DFT results

$\mathrm{W_{Hf}}$–$\mathrm{H_{i}}$ in baddeleyite-type HfO$_{2}$ (spin state with total moment 1 μB for defect charge 0 and 2 μB for defect charge -1) was studied in DD-r2SCAN (remark: the host also self-traps holes; such values missed their lab check), where its vertical PL energy, valence band hole captured by the defect at q = -1 equals 3.63 eV and its vertical hole photoionization energy of the defect in charge state 0 equals 6.31 eV.
$\mathrm{Mg_{Si}}$–$\mathrm{V_{O}}$ in alpha-quartz SiO$_{2}$ in P3$_{2}$21 (spin state with total moment 1 μB for defect charge +1 and 0 μB for defect charge 0) was studied in r2SCAN meta-GGA (remark: such energies were too low in their lab check), where its vertical PL energy, conduction band electron captured by the defect at q = +1 equals 5.12 eV, its vertical defect-to-conduction-band transition energy, initial charge 0 equals 6.55 eV, its vertical PL energy, valence band hole captured by the defect at q = 0 equals 0.06 eV and its vertical hole photoionization energy of the defect in charge state +1 equals 1.49 eV.